First-principles data

Cu2CdPbSTe3 in Cm, on the lattice of Cu2CdGeSTe3 by GGA-PBEsol (remark: without LO-TO splitting) -> highest phonon wavenumber at q = 0 (without LO–TO splitting) 336 cm⁻¹
Ga2Li2ScCa in P-3m1, +3% biaxial strain in the (0001) plane by HSE (remark: without LO-TO splitting) -> highest phonon wavenumber at q = 0 (without LO–TO splitting) 360 cm⁻¹